First-principles data

Within DD-PBE0, fluorine interstitial (F_i) in a-In-Ga-Zn-O with In:Ga:Zn = 10:1:1 (fluoride site at q = -1, F–In bond lengths 2.14 and 2.17 Å, Fermi level at the CBM, referenced to ½F₂) (remark: a learned potential made the glass; not checked against measurements; one site in one model) is found to have an energy required to form the defect in charge state -1 of -2.76 eV.
Ir incorporated on the Ga sublattice in InGaZnO₄ (space group P2/m, #10) (Ga and Zn ordered in rows, charge +1, spin 1/2, about Cs symmetry, nucleus: Zn with 4 O at 1.95 to 2.05 Å, 3.45 Å from the atom with the most spin, mean of 2 alike) was studied in DD-PBE0 on HSE06 geometries, where its zinc-67 nuclear quadrupole coupling constant (NQCC) equals 16.3 MHz and its Voronoi spin population of the atom equals 0.006 electrons.
Within DFT-r2SCAN, C (space group Fd-3m) (under a constant hydrostatic pressure of 4 GPa, in shear on (111) along [11-2], other stresses relaxed, stress and strain counted from the hydrostatic state) is found to have a true stress in shear at 21% strain of 84.6 GPa, a true stress in shear at 24.5% strain of 91.5 GPa, a true stress in shear at 28% strain of 96.3 GPa, a true stress in shear at 31.5% strain of 98.7 GPa and a true stress in shear at 33.2% strain of 97.5 GPa.
Within DFT-r2SCAN, an O atom (neighbours Zn at 1.98 Å (which has 4 O), Zn at 2.01 Å (5 O), In at 2.13 Å (5 O), In at 2.24 Å (5 O); 2.95 Å from the defect) at an O vacancy (charge +1; the missing O was bonded to 4 In; nearest metals In at 2.2 Å, In at 2.3 Å, In at 2.4 Å, In at 2.5 Å and In at 3.2 Å) in amorphous In-Ga-Zn oxide (In:Ga:Zn = 4:2:3) (remark: not checked against measurements; a learned potential made the glass; it may ionize in a larger cell; this form is never the stable one in HSE06) is found to have a ¹⁷O isotropic hyperfine coupling constant of -48.6 MHz, a ¹⁷O hyperfine principal value (smallest in magnitude) of -41.6 MHz, an intermediate-magnitude principal value of the ¹⁷O hyperfine tensor of -42.1 MHz and a ¹⁷O hyperfine coupling A_zz (largest-magnitude principal value) of -62.1 MHz.
Within scalar-relativistic r2SCAN, an isolated pair of neutral Xe and Lu atoms (lowest electronic state found) is found to have an E(next) − E(lowest) for the electron configurations found at R = 0.4 Å of 0.83 eV, an E(next) − E(lowest) for the electron configurations found at R = 0.45 Å of 0.81 eV, an E(next) − E(lowest) for the electron configurations found at R = 0.5 Å of 0.97 eV, an E(next) − E(lowest) for the electron configurations found at R = 1.2 Å of 0.90 eV, an E(next) − E(lowest) for the electron configurations found at R = 1.3 Å of 0.07 eV and an E(next) − E(lowest) for the electron configurations found at R = 1.4 Å of 0.89 eV.
Within HSE06 ΔSCF on r2SCAN+rVV10 geometries, a surface Al atom (bonded to 3 O, and to F of the adsorbate; 0.2 Å above the adsorbate-free surface's top heavy atom; one of 2 alike) beside intact adsorbed hexafluoroacetylacetone (enol) on pristine α-Al₂O₃(0001) (θ = 0.73 nm⁻²) (remark: its lab check passed, but had no case like this; its calibration, in a metal, may not carry over; at best metastable, as a reacted form is lower; a bond of the surface opens) is found to have a BE(Al 2p3/2) relative to E_vac of the surface prior to adsorption (single-line experimental calibration) of 78.97 eV.
Within r2SCAN on r2SCAN+rVV10 geometries, one NH3 molecule in amorphous SiBCN with 8% H (modelled as Si28B24N54C8H10) (remark: not checked against measurements; the glass is a bond-switching model; for the intact gas, which may also react with the glass; in some cells counted from a lower form of the glass) is found to have a median over 5 cells of the minimum solution energy (relative to the free gas, negative if bound) of -1.14 eV.
Within transition-state theory with Eckart tunneling on r2SCAN-D4//ωB97X-D3(BJ), the bimolecular gas-phase exchange Ga(CH₃)₃ + SiH(CH₃)₃ → GaH(CH₃)₂ + Si(CH₃)₄ (remark: not checked against measurements) is found to have a common logarithm of the high-pressure limiting rate coefficient in cm³ molecule⁻¹ s⁻¹ at 100 °C of -30.5, a common logarithm of the high-pressure limiting rate coefficient in cm³ molecule⁻¹ s⁻¹ at 200 °C of -27.3, a common logarithm of the high-pressure limiting rate coefficient in cm³ molecule⁻¹ s⁻¹ at 300 °C of -25.2 and a common logarithm of the high-pressure limiting rate coefficient in cm³ molecule⁻¹ s⁻¹ at 400 °C of -23.7.
the gas-phase reaction Zr(iBu)(OMe)3 → Zr(OMe)3 + iBu was studied in ωB97M-V//PBE0-D3(BJ) (remark: not checked against measurements), where its bond dissociation enthalpy at 298 K equals 284.5 kJ mol⁻¹, its reaction Gibbs free energy at 298 K and 1 bar equals 227 kJ mol⁻¹, its reaction Gibbs free energy at 500 K and 1 bar equals 184 kJ mol⁻¹ and its reaction Gibbs free energy at 700 K and 1 bar equals 142 kJ mol⁻¹.
Within ωB97X-D3(BJ), gaseous Sb(CF3)2⁺ (singlet, rearranged, cation of: bis(trifluoromethyl)antimony) is found to have a smallest Sb–C separation of 2.222 Å.
SnO2 (P42/mnm) with Si on 3.12% of the Sn sites (8.6×10²⁰ cm⁻³) (periodic array of neutral dopants, at the undoped r2SCAN lattice, no spin-orbit coupling) was studied in HSE06 on r2SCAN geometries (remark: this method missed its lab check), where its calculated doping-induced band gap change between the host-like band edges equals -0.165 eV.
Within ωB97M-V//r2SCAN+rVV10, the reaction Mg* + HCOOH(g) → Mg(HCOO)* + H* (on O) at a top Mg atom (originally bonded to 5 O) on clean MgO(100) slab (surface unit cell of 1.41 nm²) (remark: not checked against measurements) is found to have a ΔE of ligand uptake of -1.59 eV.
Within a collision-limit estimate on CCSD(T)//PBE0-D3(BJ), the gas-phase reaction SnMe3(nPr) → SnMe3 + nPr (remark: not checked against measurements) is found to have a log10 of the upper-bound first-order rate constant (s⁻¹) in the high-pressure limit at 200 °C of -11.6, a log10 of the upper-bound first-order rate constant (s⁻¹) in the high-pressure limit at 300 °C of -6.1 and a log10 of the upper-bound first-order rate constant (s⁻¹) in the high-pressure limit at 400 °C of -2.3.
gaseous SiF(OH)3⁺ (doublet, cation of: fluorotrihydroxysilane) was studied in ωB97X-D3(BJ), where its Si-F internuclear distance equals 1.551 Å, its length of the shortest bond between central Si and ligand O equals 1.569 Å, its center-to-ligand d_max(Si–O) equals 1.676 Å, its minimum bond angle θ(F–Si–O) equals 109 degrees, its maximum F-Si-O angle equals 120 degrees and its smallest angle between two Si–O bonds at the same Si atom equals 83 degrees.
Within CCSD(T)//ωB97X-D3(BJ) (ωB97X-V for some structures), the gas-phase reaction MoOF4 + SiH3NHSiH3 → MoO(N(SiH3)2)F3 + HF (second reactant: a molecular model of an imide bridge; surface modeled: silicon nitride) (remark: not checked against measurements; its basis overbinds saddles with such heavy atoms, so the barrier is probably too low) is found to have an activation enthalpy at 298 K relative to the separated reactants on the singlet surface of 27.0 kJ mol⁻¹.
The etch step (*Ge)3GeF + HCl(g) → (*Ge)2GeClF + *GeH (HCl breaking the Ge-Ge back bond) on Ge(111), with one H on each top Ge atom (1.25 nm² cell) was studied in r2SCAN+rVV10 (remark: this method missed its lab check on barriers), where its energy barrier from the adsorbed reactants to the transition state equals 1.80 eV, its E(TS) − E(separated reactants) equals 1.47 eV and its reverse activation barrier equals 1.36 eV.
the gas-phase dissociative electron attachment e⁻ + CoH(CO)4 → Co(CO)4⁻ + H was studied in ωB97M-V//ωB97X-D3(BJ) (remark: not checked against measurements; far from the other functionals; the double hybrid and the other functionals disagree), where its 0 K thermochemical limit for the reaction equals 0.23 eV.
a 5-layer stack of MoS2 in AbA BcB CaC AbA CaC stacking (stacking written from the bottom layer up, anion sites capitalized) was studied in r2SCAN+rVV10 (remark: not checked against measurements), where its binding energy per pair of adjacent layers equals 22.13 meV/Å².
Within (RPA+rSE)@PBEsol//r2SCAN+rVV10, the reaction HCl(g) → HCl(surface, split or whole) on hydroxylated monoclinic HfO₂(-111) at 2.3 terminal and 2.3 bridging OH per 100 Å², after adsorbing 4.6 HCl per 100 Å² (surface unit cell of 1.31 nm²) (remark: not checked against measurements; rSE may overbind here) is found to have a coverage-averaged reaction energy, 0 → this coverage of -1.50 eV.
a ligand-transfer intermediate in the gas-phase reaction TiF₄ + Al(C₂H₅)₃ → Ti(C₂H₅)F₃ + Al(C₂H₅)₂F (singlet state, old and new bonds both present) was studied in ωB97X-D3(BJ), where its ΔS(298 K, 1 bar) relative to separated reactants equals -176.8 J/(mol K) and its q_Hirshfeld (first reactant fragment) equals -0.18 e.
Within DFT-HSE06, Co-for-N substitution in a suspended h-BN monolayer is found to have a charge state with the lowest formation energy at midgap E_F of 0.00 e, a largest stable q (signed) of 1 e and a lowest thermodynamically stable charge state of -1 e.
A Ga atom (bonded to 4 O at 1.79 to 1.88 Å) in amorphous InGaZnO_x (In/Ga/Zn molar ratio 1/3/6) (melt-quench model no. 2, without defects) was studied in HSE06 on r2SCAN geometries (remark: such values missed their lab check; a learned potential made the glass; the sign means little, as η is near 1), where its C_Q (e²qQ/h) of ⁷¹Ga equals -14.0 MHz.
Within DFT-PBEsol, the Σ37 (750)[001] symmetric tilt grain boundary in bcc Mo (remark: not checked against measurements) is found to have a W_sep of 5.02 J m⁻².
SiH₂F₂* on mixed Ru/Si-terminated RuSi(110) (CsCl structure) was studied in detailed balance with unit sticking on rev-vdW-DF2 (remark: this method missed its lab check on binding energies; some starts fell apart, so it may be short-lived), where its log10 k_des (s⁻¹) at 200 °C equals 0.0, its log10 k_des (s⁻¹) at 300 °C equals 2.9 and its log10 k_des (s⁻¹) at 400 °C equals 4.9.
Y–Ge co-doped polar o-phase Hf₀.₅Zr₀.₅O₂ (Pca2_1) with Y on 6.25% and Ge on 3.12% of cation sites, compensated by vacancies on 1.56% of O sites (fully relaxed, single Zr₁₅Hf₁₄Y₂GeO₆₃ SQS) was studied in r2SCAN+rVV10 (remark: not checked against measurements), where its cell length a equals 5.253 Å, its b lattice parameter equals 5.058 Å and its lattice constant c equals 5.088 Å.
Ag on Ru's site in amorphous Ru37Ta37N26 (mean over sites) was studied in DFT-r2SCAN (remark: not checked against measurements; a learned potential made the glass; only 2 sites gave a value), where its substitution energy with bulk Ag and bulk Ru as reference states equals 1.39 eV.
Within DFT-r2SCAN, an O atom (bonded to 3 Ga; 2.79 Å from the defect) at an O vacancy (charge +2; the missing O was bonded to 1 In and 2 Ga; nearest metals In at 2.2 Å, Ga at 2.2 Å, Ga at 2.3 Å, In at 3.4 Å and Zn at 3.4 Å) in amorphous In-Ga-Zn oxide (In:Ga:Zn = 2:3:1) (remark: such values missed their lab check; a learned potential made the glass) is found to have a ¹⁷O QCC (C_Q) of 5.03 MHz and an electric field gradient asymmetry parameter of 0.05.
Within r2SCAN+rVV10, an initially uncovered monoclinic-phase ZrO₂ (-111) facet following adsorption of 1.5 HBr per square nanometre (surface unit cell of 1.33 nm²) is found to have a broken backbonds per supercell of 0.0.
The reaction Si-H* + AlCl3 → Si-AlCl2* + HCl (ligand exchange on a hydrogen-ended surface) on Si(100)-(2×1), with one H on each dimer atom (1.18 nm² cell) was studied in transition-state theory on rev-vdW-DF2//r2SCAN+rVV10 (remark: not checked against measurements; the products lie above the transition state), where its log10(rate/s⁻¹) per free site from the gas at 1 Torr, 100 °C equals -8.1, its log10(rate/s⁻¹) per free site from the gas at 1 Torr, 200 °C equals -6.0, its log10(rate/s⁻¹) per free site from the gas at 1 Torr, 300 °C equals -4.6, its log10(rate/s⁻¹) per free site from the gas at 1 Torr, 400 °C equals -3.5, its log10[k(100 °C)/s⁻¹], starting from the adsorbed state equals -5.2 and its log10[k(200 °C)/s⁻¹], starting from the adsorbed state equals -1.4.
Na in an interstitial position in 2H-WS₂ (space group P6₃/mmc, #194) was studied in r2SCAN+rVV10 with HSE06 band edges + a hydrogenic model with r2SCAN's band mass (remark: a lower state may be missing), where its (+/0) thermodynamic transition level above the valence band edge equals 1.50 eV and its (+/0) thermodynamic transition level below the conduction band edge equals 0.08 eV.
a near-interface Si dangling bond with two O and one Si back-bonds at SiO₂ on Si(001) (model 2) (0.9 Å into the amorphous SiO2 from interface 1, total charge 0, reaction: Si• + HCl → Si-Cl + H) was studied in LC-ωPBE + transition-state theory with a kT/h prefactor (remark: one path at one site in one model; a route with other bond changes is lower; not checked against measurements), where its log10 k_f (k_f in s⁻¹, ZPE-corrected) at 125 °C equals 3.8, its log10 k_f (k_f in s⁻¹, ZPE-corrected) at 400 °C equals 7.7, its log10 k_r (s⁻¹, ZPE-corrected, T = 125 °C) equals 2.7 and its log10 k_r (s⁻¹, ZPE-corrected, T = 400 °C) equals 7.1.
the gas-phase EI fragmentation LaCl₂Br + e⁻ → [LaCl₂]⁺ + Br + 2e⁻ was studied in CCSD(T)//ωB97X-D3(BJ) (remark: not checked against measurements), where its 0 K thermochemical limit for the reaction equals 10.58 eV.